{"formula": "ZrMnSb", "sg": "Pnma", "xc": "r2SCAN", "formation energy [eV/atom]": -0.5}
{"formula": "Mg3Sn3Zn", "sg": "Cmmm, no. 65", "xc": "r2SCAN", "formation energy [eV/atom]": 0.0}